Computed values

Calculations on Ta on Ga's site in wurtzite GaN (space group P63mc) (net spin 0 μB at charge +2 and 1 μB at charge +1) with DD-r2SCAN yield a mass-weighted displacement ΔQ between the charge states (+2/+1) of 1.71 amu^½ Å and a largest displacement of an atom between the charge states (+2/+1) of 0.10 Å. With HSE06, we obtain for As on Hf's site in monoclinic HfO2 (space group P21/c) (net spin 1 μB at charge 0 and 0 μB at charge -1) (remark: one charge is never the lowest (negative U)) a mass-weighted displacement ΔQ between the charge states (0/-1) of 2.26 amu^½ Å and a largest displacement of an atom between the charge states (0/-1) of 0.24 Å. With r2SCAN, we obtain for a Pt_Si center in low quartz (silica) (net spin 1 μB at charge -3 and 0 μB at charge -4) (remark: one charge is never the lowest (negative U); an unsure charge correction) a mass-weighted displacement ΔQ between the charge states (-3/-4) of 4.13 amu^½ Å and a largest displacement of an atom between the charge states (-3/-4) of 0.59 Å. With HISS, we obtain for a Cᵢ center in beta-silicon nitride (net spin 1 μB at charge -1 and 0 μB at charge -2, in a metastable form at charge -2) a mass-weighted displacement ΔQ between the charge states (-1/-2) of 4.46 amu^½ Å and a largest displacement of an atom between the charge states (-1/-2) of 0.67 Å. With DD-r2SCAN, we obtain for the Zn_Si–Hᵢ pair in silicon-I (net spin 1 μB at charge 0 and 0 μB at charge -1) a mass-weighted displacement ΔQ between the charge states (0/-1) of 1.20 amu^½ Å and a largest displacement of an atom between the charge states (0/-1) of 0.07 Å. Calculations on a Si_Zr center in monoclinic zirconia (net spin 1 μB at charge +1 and 0 μB at charge 0, in a metastable form at charge +1) with r2SCAN yield a mass-weighted displacement ΔQ between the charge states (+1/0) of 2.36 amu^½ Å and a largest displacement of an atom between the charge states (+1/0) of 0.16 Å. Calculations on Ta on Si's site in 4H-SiC (space group P63mc) (on the quasi-cubic site of Si, net spin 1 μB at charge 0 and 2 μB at charge -1) with HISS yield a mass-weighted displacement ΔQ between the charge states (0/-1) of 2.00 amu^½ Å and a largest displacement of an atom between the charge states (0/-1) of 0.14 Å. With HSE06, we obtain for oxygen vacancy near the GeO₂/Ge(001) interface (4.9 Å into the amorphous GeO2 from interface 2, at a site bonded to 2 Ge) (remark: one site in one model; one charge is only metastable; this method missed its lab check; includes rebonding) a mass-weighted displacement ΔQ between the charge states (0/-1) of 13.9 amu^½ Å. With DD-r2SCAN, we obtain for a Rh_Al center in sapphire (alumina) (net spin 2 μB at charge -2 and 1 μB at charge -3) (remark: one charge is never the lowest (negative U)) a mass-weighted displacement ΔQ between the charge states (-2/-3) of 7.56 amu^½ Å and a largest displacement of an atom between the charge states (-2/-3) of 0.93 Å. Calculations on Cr on Ga's site in InGaZnO4 (space group P2/m) (with its cations ordered, net spin 2 μB at charge +1 and 3 μB at charge 0) with DD-r2SCAN yield a mass-weighted displacement ΔQ between the charge states (+1/0) of 2.98 amu^½ Å and a largest displacement of an atom between the charge states (+1/0) of 0.20 Å. With HSE06, we obtain for a vacancy of Ge next to interstitial H in diamond-cubic Ge (space group Fd-3m) (net spin 0 μB at charge -1 and 1 μB at charge -2) (remark: the spin is unsure) a mass-weighted displacement ΔQ between the charge states (-1/-2) of 2.58 amu^½ Å and a largest displacement of an atom between the charge states (-1/-2) of 0.12 Å.